First-principles data

Task: estimate the a dielectric-dependent hybrid + SOC result for PbHfO3/PbSnO3 on PbHfO3(001) (remark: this method failed a lab check: barrier for electrons).
Answer: CBM of the second layer relative to the first layer -0.795 eV